{"formula": "Sr6Ta2O11", "sg": "P1", "xc": "DFT-r2SCAN", "m_e* (3° from [001]) [m_e]": 0.64, "electron effective mass at 3° from [1−10] [m_e]": 0.75, "electron effective mass at 7° from [110] [m_e]": 0.81}
{"formula": "Ac₂CuCoO₆", "sg": "No. 12", "xc": "r2SCAN+U", "electron m* at 2° relative to the a–b plane normal [m_e]": 0.57, "effective electron mass in the b direction [m_e]": 0.58, "electron effective mass along a direction 2° from [100] [m_e]": 1.9}